## ordered Sc2Te0.25S0.75 in I4mm
PET-MAD-S 1.6 (machine-learned potential) results
remark: doubtful: the cell and its end members may not have kept one structure
formation energy referenced to the P4/nmm phases of Sc2S and Sc2Te: 68.80 meV/atom

## ordered Sc2Te0.75S0.25 in I4mm
PBEsol results
remark: doubtful: the cell and its end members may not have kept one structure
formation energy referenced to the P4/nmm phases of Sc2S and Sc2Te: 54.80 meV/atom